Within DFT-PBE, monoclinic PtPdMg2 [C2/m, No. 12] is found to have a formation energy of -0.55 eV per atom. Within DFT-PBE, Ge2CO6 [C222] (remark: doubtful: it includes the strain energy of another functional's geometry) is found to have a formation energy of -1.18 eV per atom. Within DFT-PBE, MnCoNi2 [Pmmm] is found to have a formation energy of -0.01 eV per atom. orthorhombic Cs2Pb2Cl3I3 [Pmm2, No. 25] was studied in DFT-PBEsol (remark: doubtful: it includes the strain energy of another functional's geometry), where its formation energy equals -1.33 eV per atom. layered perovskite Sr2MoO4 [I4/mmm, No. 139] was studied in DFT-PBEsol, where its formation energy equals -2.60 eV per atom. Within DFT (LDA), antiperovskite CdCNi3 [Pm-3m] is found to have a formation energy of -0.03 eV per atom. Within DFT-PBE, WC-type HfN is found to have a formation energy of -1.29 eV per atom. When HfN (B1, Fm-3m) is measured, the formation enthalpy is -88.2 kcal/mol (298 K). monoclinic TiVWGe6 [P2, No. 3] was studied in RPBE, where its formation energy equals -0.13 eV per atom.